{"formula": "amorphous InGaZnO4", "case": "Ga atom (bonded to 4 O; 2.36 Å from the defect) at an O vacancy (charge +2; the missing O was bonded to 3 In and 1 Ga; nearest metals In at 2.2 Å, Ga at 2.4 Å, In at 2.4 Å, In at 2.6 Å and Ga at 3.4 Å)", "xc": "r2SCAN meta-GGA", "remark": "not checked against measurements; a learned potential made the glass; without the cell's charged background, about 0.2 eV higher per unit of positive charge; with the core hole its sign may differ", "initial-state Ga 1s core-level binding energy shift relative to the Ga average in the defect-free film [eV]": 0.70, "Ga 1s binding energy shift in the initial-state approximation, relative to the same atom without the defect [eV]": 0.38}
{"formula": "the gas-phase dissociation MgCp(NHMe) → MgCp + NHMe", "xc": "ωB97M-V//ωB97X-D3(BJ)", "remark": "not checked against measurements", "dissociation energy at 0 K [eV]": 3.22}
{"formula": "AsH3(ads) on clean Ru(0001)", "case": "adsorbed without dissociation, 0.99/nm²", "xc": "r2SCAN+rVV10", "remark": "at best metastable, as a reacted form is lower in r2SCAN+rVV10", "shortest As-Ru bond length between adsorbate and surface [Å]": 2.42, "largest Δd(As-H) on adsorption [Å]": -0.007}
{"formula": "5-layer stack of WS2 in AbA BaB CbC BaB AbA stacking", "case": "registry given bottom first, anions in caps", "xc": "r2SCAN+rVV10", "perpendicular separation of neighbouring atomic planes across the gap between layers 1 and 2 from the bottom [Å]": 3.135, "perpendicular separation of neighbouring atomic planes across the gap between layers 2 and 3 from the bottom [Å]": 3.118, "perpendicular separation of neighbouring atomic planes across the gap between layers 3 and 4 from the bottom [Å]": 3.118, "perpendicular separation of neighbouring atomic planes across the gap between layers 4 and 5 from the bottom [Å]": 3.135}
{"formula": "SiH(SiH3)2-Cl + OH⁻ (Si-Cl cleavage in water, cluster model of halogen-etched Si)", "case": "3 additional explicit water molecules, 1 M etchant, direct pathway without adduct formation", "xc": "DLPNO-CCSD(T)/CBS//B3LYP-D4 plus ωB97M-V/SMD solvation", "remark": "this method missed its lab check", "ΔG of the reactant complex vs. separated reactants (25 °C) [kJ/mol]": 43.8, "Gibbs energy ΔG of the post-reactive complex relative to the reactants at infinite separation (25 °C) [kJ/mol]": -79.6}
{"formula": "neutral He atom interacting with a neutral Sc atom in vacuum", "case": "lowest electronic state found, classical scattering, repulsive part of the potential, vs. center-of-mass energy", "xc": "scalar-relativistic LDA", "remark": "not checked against measurements", "elastic momentum-transfer cross section Qm at 100 eV [Å²]": 1.26, "elastic momentum-transfer cross section Qm at 300 eV [Å²]": 0.576, "elastic momentum-transfer cross section Qm at 1000 eV [Å²]": 0.210, "elastic momentum-transfer cross section Qm at 3000 eV [Å²]": 0.0646}
{"formula": "the reaction CH2CHCH2* + O* → CH2CHCH* + OH* on Rh(111)", "xc": "rev-vdW-DF2", "remark": "this method missed its lab check", "activation barrier from reactants adsorbed at infinite separation [eV]": 1.48}
{"formula": "wurtzite zinc oxide", "case": "Li at an interstitial site (Li_i), +1 charge state, 1 × 10²⁰ defects per cm³, excluding phonon scattering by free carriers", "xc": "PBEsol (partly with r2SCAN force constants) + T-matrix and Boltzmann transport", "remark": "the same calculation in r2SCAN missed its lab check on dopants that give free carriers; the defect's scattering is probably a little low; the longest shear waves are probably too slow", "mean defect scattering rate of 0.5 THz phonons [ns⁻¹]": 0.013, "mean defect scattering rate of 1 THz phonons [ns⁻¹]": 0.23}
{"formula": "bare (110) face of tungsten", "case": "reaction MoCl5 → MoCl4* + Cl* at a full inhibitor layer of isopropanol (bound by iPrOH → C3H7O* + ½ H2; 4.0 per nm²), less one molecule per cell,, at a gas pressure of 10 Pa, in a 1.48 nm² simulation cell", "xc": "transition-state theory on r2SCAN+rVV10", "remark": "not checked against measurements; from a constrained structure, not a true saddle; other bonds change too; the inhibitors move aside, over an unknown barrier; with estimated vibrations", "log10 of the back-reaction rate constant in s⁻¹ at 400 °C": 10.5}
{"formula": "Cu (copper)", "sg": "Fm-3m", "case": "vacancy-mediated Co diffusion, Cu-site substitutional–vacancy pair, vacancy also on the Cu site", "xc": "RPBE on r2SCAN geometries", "remark": "not checked against measurements", "Em (3D) [eV]": 0.80, "energy of the highest solute–vacancy exchange transition state above the lowest-energy solute–vacancy pair [eV]": 0.80, "binding energy of the solute–vacancy pair (positive values mean binding) [eV]": 0.02}
{"formula": "amorphous InGaZnO_x (In/Ga/Zn molar ratio 5/1/6)", "case": "O atom (neighbours Zn at 1.98 Å (which has 4 O), In at 2.07 Å (4 O), Zn at 2.09 Å (4 O), Zn at 2.13 Å (4 O); 2.54 Å from the defect) at an O vacancy (charge +2; the missing O was bonded to 2 In and 2 Zn; nearest metals In at 2.5 Å, Zn at 2.6 Å, Zn at 2.6 Å, Zn at 2.6 Å and In at 2.7 Å)", "xc": "r2SCAN meta-GGA", "remark": "not checked against measurements; a learned potential made the glass; without the cell's charged background, about 0.2 eV higher per unit of positive charge; with the core hole its sign may differ", "initial-state O 1s core-level binding energy shift relative to the O average in the defect-free film [eV]": 0.79, "O 1s binding energy shift in the initial-state approximation, relative to the same atom without the defect [eV]": 0.66}
{"formula": "C11b MoSi2 with S substituted on Si sites at the (103)[010] symmetric tilt grain boundary", "case": "areal solute density 1/0.99 nm⁻²", "xc": "r2SCAN meta-GGA", "remark": "not checked against measurements", "Rice-Wang change in work of separation per solute atom, solute left in its as-cleaved position (negative if embrittling) [eV]": -1.84, "Δ(2γ_int), solute left at its as-cleaved site [J/m^2]": -0.30, "FS segregation energy of the solute from a substitutional site in bulk MoSi2, solute remaining at the site exposed by cleavage (negative = bound) [eV]": -2.26}